Simulation summary

Calculations on a two-dimensional (2D) nanosheet of PtSe₂ (bilayer, 180° twist, Se above subsurface Se) with HSE06 (remark: doubtful) yield an E_vac − E_CBM of 4.41 eV.
Calculations on a sheet of CdF2 (two layers, turned 180°, F over F) with HSE06 yield an E_vac − E_CBM of 4.71 eV.
Calculations on a two-dimensional (2D) nanosheet of ordered In₀.₅Ga₀.₅S (180°-twisted bilayer, S-on-Ga stacking) with r²SCAN+D3(BJ) (remark: doubtful) yield an E_vac − E_CBM of 4.04 eV.
With r2SCAN, we obtain for a sheet of GaSe (two layers, turned 180°, Se over Se) an E_vac − E_CBM of 3.75 eV.